Simulation summary

r2SCAN+rVV10 predicts that a gain peak (mostly the scissor of NH2 bonded to Si) in the infrared difference spectrum (after less before, reacting groups only, field normal to the surface, 20 cm-1 line width) of the step N-H* + SiMe3(NMe2) → N-SiMe3* + HNMe2 on β-Si3N4(10-10) with 4.5 NH2/nm² and 4.5 NH/nm² (1.3 nm² supercell) (remark: such values missed their lab check in r2SCAN+rVV10; the product may have lower forms) has a harmonic vibrational frequency of 1607 1/cm.
PBEsol gives the band of the Si-O stretch of OH bonded to Hf and Si (one mode per cell) at the reacting site before the step O-Hf(OMe)3* + H2S → O-Hf(OMe)2(SH)* + MeOH (earlier: Hf(OMe)4 monomer binds at O-H and loses OMe as MeOH) on α-cristobalite SiO2(101) with 4.9 single silanols per nm² (1.6 nm² cell) (remark: such values missed their lab check in r2SCAN+rVV10) a harmonic vibrational frequency of 836 1/cm.